Computed values

## dissociation of adsorbed Ir(cyclo[C(CH2)CHCHCHCH]) into Ir* and cyclo[C(CH2)CHCHCHCH]* on Ir(100)
harmonic transition-state theory on optB88-vdW//rev-vdW-DF2 results
remark: the same calculation in rev-vdW-DF2 missed its lab check on barriers
log10 of the backward rate constant in site⁻¹ s⁻¹ at 300 °C and unit coverages: 0.3

## reaction Al(CH3CH(CH2)CH3)3Cl* + Co(tmeda)Cl* → Co(CH3CH(CH2)CH3)(tmeda)Cl* + Al(CH3CH(CH2)CH3)2Cl* on Al/Co-terminated CoAl(110), tmeda: tetramethylethylenediamine
harmonic transition-state theory on RPBE//rev-vdW-DF2 results
remark: a bond is so stretched that an adsorbate may be little more than its pieces; only an estimate, as no saddle converged
log10 of the backward rate constant in site⁻¹ s⁻¹ at 300 °C and unit coverages: -10.5

## the reaction CH3CH2CH3* → CH3CH2CH2* + H* on Al/Cu-terminated θ-CuAl2(101)
harmonic transition-state theory on RPBE//rev-vdW-DF2 results
log10 of the backward rate constant in site⁻¹ s⁻¹ at 300 °C and unit coverages: 0.4
base-10 logarithm of the reactive sticking coefficient at 300 °C: -19.7

## SiH3CH3* → SiH2CH3* + H* on Mo-precovered, Si-terminated Mo3Si(110) (17.7 Mo/nm²), 1.35 nm² of surface per periodic cell
harmonic transition-state theory on r²SCAN+rVV10//rev-vdW-DF2 results
remark: the same calculation in rev-vdW-DF2 missed its lab check on clean surfaces' barriers; an adsorbed state may be short-lived; no saddle, as the path falls straight to the products; may be too fast, as any rise to the separated fragments isn't counted; a reactant or product has no intact minimum; further bonds break past the saddle
log10 of the backward rate constant in site⁻¹ s⁻¹ at 300 °C and unit coverages: -2.9

## elementary step Si3H8(ads) → SiH3SiH2SiH2(ads) + H(ads) on NiSi(111) terminated by both Ni and Si, at a 1-dimethylamino-2-propoxide precoverage of 1.9 nm⁻², 1.54 nm² cell, dmap: 1-dimethylamino-2-propoxide
harmonic transition-state theory on RPBE//rev-vdW-DF2 results
remark: the layer rearranges into a lower form than its reference; the layer has a lower arrangement that the search missed; getting through the layer probably has a higher barrier; no saddle, as the path falls straight to the products
log10 of the backward rate constant in site⁻¹ s⁻¹ at 300 °C and unit coverages: -3.0

## MoHF5* → MoF5* + H* on Mo(110)
harmonic transition-state theory on r²SCAN+rVV10//rev-vdW-DF2 results
remark: the same calculation in rev-vdW-DF2 missed its lab check on barriers; the saddle is mainly another motion than the bond's breaking
log10 of the backward rate constant in site⁻¹ s⁻¹ at 300 °C and unit coverages: 0.3

## the reaction SiH2Cl2* → SiHCl2* + H* on Si-terminated tetragonal WSi2(112) precovered with 14.5 O per nm², 1.24 nm² cell
harmonic transition-state theory on RPBE//rev-vdW-DF2 results
remark: the surface itself rearranges; the layer rearranges into a higher form than its reference, and a lower one may exist; an adsorbed state may be short-lived; the layer rearranges into a lower form than its reference; the layer has a lower arrangement that the search missed; the barrier may be too high, as the path starts above the reactants' lowest state; may include a further rebuilding of the surface
log10 of the backward rate constant in site⁻¹ s⁻¹ at 300 °C and unit coverages: -2.7

## the reaction SiH3Cl* → SiH2Cl* + H* on Si-terminated MnP-type RhSi(011) (axes b < a < c) precovered with 4.4 PF3 per nm², 1.58 nm² cell
harmonic transition-state theory on rev-vdW-DF2 results
remark: this method missed its lab check on clean surfaces' barriers
log10 of the backward rate constant in site⁻¹ s⁻¹ at 300 °C and unit coverages: 7.5

## reaction Hf(CH3)2Cp2* + H* → Hf(CH3)Cp2* + CH4* on Hf/N-terminated HfN(100)
harmonic transition-state theory on optB88-vdW//rev-vdW-DF2 results
remark: the same calculation in rev-vdW-DF2 missed its lab check on barriers; further bonds break past the saddle
log10 of the backward rate constant in site⁻¹ s⁻¹ at 300 °C and unit coverages: -6.3

## surface Si3H8 splitting into SiH3SiH2 and SiH3, all adsorbed, on Co/Si-terminated CoSi(100) precovered with 1.9 C5H5 (Cp) per nm², 1.56 nm² of surface per periodic cell
harmonic transition-state theory on RPBE//rev-vdW-DF2 results
log10 of the backward rate constant in site⁻¹ s⁻¹ at 300 °C and unit coverages: 2.2
log10 of the probability of reaction per impinging gas molecule at 300 °C, provided the layer does not block it: 0.0

## the reaction Si3H8* → SiH3SiHSiH3* + H* on Si-terminated TaSi2(10-12) precovered with 3.9 N(CH3)2 per nm², 1.53 nm² cell
harmonic transition-state theory on RPBE//rev-vdW-DF2 results
remark: the surface itself rearranges; the layer rearranges into a higher form than its reference, and a lower one may exist; an adsorbed state may be short-lived; the saddle has no imaginary mode on a rigid slab; the saddle is mainly another motion than the bond's breaking
log10 of the backward rate constant in site⁻¹ s⁻¹ at 300 °C and unit coverages: -0.6

## surface step RuF5* + AlH2* → RuF4* + AlH2F* on the Al/Ru-terminated (110) face of RuAl
harmonic transition-state theory on r²SCAN+rVV10//rev-vdW-DF2 results
remark: the same calculation in rev-vdW-DF2 missed its lab check on barriers; the energy of spin polarization is rev-vdW-DF2's; the saddle has no imaginary mode on a rigid slab; the slab's lower magnetic state isn't used
log10 of the backward rate constant in site⁻¹ s⁻¹ at 300 °C and unit coverages: -10.4

## the reaction Al(N(CH3)2)2(EtCp)* → Al(N(CH3)2)2* + (EtCp)* on Al-terminated Ni2Al3(10-11)
harmonic transition-state theory on RPBE//rev-vdW-DF2 results
log10 of the backward rate constant in site⁻¹ s⁻¹ at 300 °C and unit coverages: 2.9
base-10 logarithm of the reactive sticking coefficient at 300 °C: -3.1

## elementary step CH3CH2I* → CH2CH2I* + H* on PF3-covered Ru(0001) with 2.9 preadsorbed PF3 per nm², 1.02 nm² of surface per periodic cell
harmonic transition-state theory on rev-vdW-DF2 results
remark: this method missed its lab check on clean surfaces' barriers; an adsorbed state may be short-lived
log10 of the backward rate constant in site⁻¹ s⁻¹ at 300 °C and unit coverages: 4.6

## reaction Cu(CH3)* + H* → Cu* + CH4* on Al/Cu-terminated η2-CuAl(001) (axes b < c < a)
harmonic transition-state theory on optB88-vdW//rev-vdW-DF2 results
remark: the same calculation in rev-vdW-DF2 missed its lab check on barriers
log10 of the backward rate constant in site⁻¹ s⁻¹ at 300 °C and unit coverages: 2.7

## dissociation step *Co(CH2CHCH2)(CO)3 → *Co(CH2CHCH2)(CO)2 + *CO on the (110) facet of CoSi2 terminated by both Co and Si
harmonic transition-state theory on RPBE//rev-vdW-DF2 results
remark: DFT didn't follow the whole path
log10 of the backward rate constant in site⁻¹ s⁻¹ at 300 °C and unit coverages: -8.3
base-10 logarithm of the reactive sticking coefficient at 300 °C: -11.7

## step Si2H6* → SiH3SiH2* + H* on Cl-precovered CsCl-type RuSi(110) (Ru/Si termination, 7.2 Cl nm⁻²), 0.97 nm² of surface per periodic cell
harmonic transition-state theory on r²SCAN+rVV10//rev-vdW-DF2 results
remark: the same calculation in rev-vdW-DF2 missed its lab check on clean surfaces' barriers; the surface itself rearranges; an adsorbate has partly split; the layer rearranges into a higher form than its reference, and a lower one may exist
log10 of the backward rate constant in site⁻¹ s⁻¹ at 300 °C and unit coverages: 8.5

## Co(tmeda)Cl2* + B* → Co(tmeda)Cl* + BCl* on the Co(0001) surface, tmeda: tetramethylethylenediamine
harmonic transition-state theory on rev-vdW-DF2 results
remark: this method missed its lab check on barriers; a pose with a barely broken bond is lower; the path may not begin at the reactant's pose; only an estimate, as no saddle converged; further bonds break past the saddle
log10 of the backward rate constant in site⁻¹ s⁻¹ at 300 °C and unit coverages: 1.5

## elementary step O3* → O2* + O* on CH2CHCH2-covered Rh(211) with 2.8 preadsorbed CH2CHCH2 per nm², 1.07 nm² of surface per periodic cell
harmonic transition-state theory on optB88-vdW//rev-vdW-DF2 results
remark: the same calculation in rev-vdW-DF2 missed its lab check on clean surfaces' barriers; the layer rearranges into a higher form than its reference, and a lower one may exist; no saddle, as the path falls straight to the products
log10 of the backward rate constant in site⁻¹ s⁻¹ at 300 °C and unit coverages: -8.7
log10 of the probability of reaction per impinging gas molecule at 300 °C, provided the layer does not block it: 0.0

## the reaction SiCl3OH* → SiCl2OH* + Cl* on Si-terminated Mo5Si3(110)
harmonic transition-state theory on RPBE//rev-vdW-DF2 results
log10 of the backward rate constant in site⁻¹ s⁻¹ at 300 °C and unit coverages: -2.9
base-10 logarithm of the reactive sticking coefficient at 300 °C: -14.0

## Al(CH3)3Cl* → Al(CH3)3* + Cl* on Ni(111)
harmonic transition-state theory on r²SCAN+rVV10//rev-vdW-DF2 results
remark: the same calculation in rev-vdW-DF2 missed its lab check on barriers; further bonds break past the saddle
log10 of the backward rate constant in site⁻¹ s⁻¹ at 300 °C and unit coverages: 10.7

## reaction Mo((CH3)3CN)2(N(CH3)2)2(NH3)* → Mo((CH3)3CN)2(N(CH3)2)2(NH2)* + H* on Mo/N-terminated β-Mo2N(001)
harmonic transition-state theory on optB88-vdW//rev-vdW-DF2 results
remark: the same calculation in rev-vdW-DF2 missed its lab check on barriers; a much lower path may exist
log10 of the backward rate constant in site⁻¹ s⁻¹ at 300 °C and unit coverages: -7.7

## reaction Si2H6* → 2 SiH3* on Si-terminated PtSi(011) (axes b < a < c) precovered with 15.8 Si per nm², 1.58 nm² of surface per periodic cell
harmonic transition-state theory on rev-vdW-DF2 results
remark: this method missed its lab check on clean surfaces' barriers; the surface itself rearranges; the layer rearranges into a lower form than its reference; the search may have missed a lower arrangement of the layer
log10 of the backward rate constant in site⁻¹ s⁻¹ at 300 °C and unit coverages: -8.8

## Al(CH3)I* dissociation to Al(CH3)* + I* on the (110) face of Al-terminated D0₂₃ (ZrAl3-type) ZrAl3
harmonic transition-state theory on rev-vdW-DF2 results
remark: this method missed its lab check on barriers; no saddle was found on the path
log10 of the backward rate constant in site⁻¹ s⁻¹ at 300 °C and unit coverages: 11.1